DFT results

| compound | symmetry | system | method | remark | result | observed |
|---|---|---|---|---|---|---|
| CuPt-ordered InGaSb2 | R3m | -2% biaxial strain parallel to (0001) | PET-OMat-S (machine-learned potential) | - | minimum optical phonon frequency ω_min at the Γ point (imaginary modes negative) 32.22 cm⁻¹ | - |
| hexagonal diamond Si | - | +1% biaxial (10-10) strain at constant perpendicular cell length | LAK | - | minimum optical phonon frequency ω_min at the Γ point (imaginary modes negative) 139.8 cm⁻¹ | - |
| YAlB2N4 | R3m | - | GGA-PBEsol | - | minimum optical phonon frequency ω_min at the Γ point (imaginary modes negative) -64.34 cm⁻¹; one-third of the trace of the high-frequency dielectric tensor 7.661; direction-averaged n(0) 2.768 | - |
| AgNO2 | Imm2 | uniaxial [100] strain of -1.2% | r2SCAN+D3(BJ) | - | minimum optical phonon frequency ω_min at the Γ point (imaginary modes negative) 36.27 cm⁻¹ | - |
| Ge2Si | I-4m2 | -1% biaxial strain parallel to (110) | Tersoff (force field) | - | minimum optical phonon frequency ω_min at the Γ point (imaginary modes negative) 135.3 cm⁻¹ | - |
| Sr2ZrTiO6 | I4/m | - | MACE-MPA-0 (machine-learned potential) | - | minimum optical phonon frequency ω_min at the Γ point (imaginary modes negative) -49.92 cm⁻¹ | - |
| PbSi6C | P1 | - | PET-OMat-S (machine-learned potential) | - | minimum optical phonon frequency ω_min at the Γ point (imaginary modes negative) 51.48 cm⁻¹ | - |
| MnBr2 | P-3m1 | - | vdW-DF2 | not the ground state | minimum optical phonon frequency ω_min at the Γ point (imaginary modes negative) 82.67 cm⁻¹ | - |
| wurtzite MgO | P6_3mc | sheared by +2.25% between the [1-100] and [11-20] axes | GGA-PBEsol | - | minimum optical phonon frequency ω_min at the Γ point (imaginary modes negative) 188.7 cm⁻¹; one-third of the trace of the high-frequency dielectric tensor 3.012 | unstrained MgO (rocksalt, Fm-3m): electronic permittivity = 2.94 |
| Pb7S2Se5 | R-3m | - | MACE-MPA-0 (machine-learned potential) | - | minimum optical phonon frequency ω_min at the Γ point (imaginary modes negative) 20.27 cm⁻¹ | - |
| BeZn3Te4 | P3m1 | sheared by +3.6% between the [1-100] and [0001] axes | PET-OMat-S (machine-learned potential) | - | minimum optical phonon frequency ω_min at the Γ point (imaginary modes negative) 34.64 cm⁻¹ | - |
| alpha-quartz SiO2 | P3121 | +2% biaxial strain in the (0001) plane, other dimensions held | GGA-PBE | - | minimum optical phonon frequency ω_min at the Γ point (imaginary modes negative) 78.30 cm⁻¹ | - |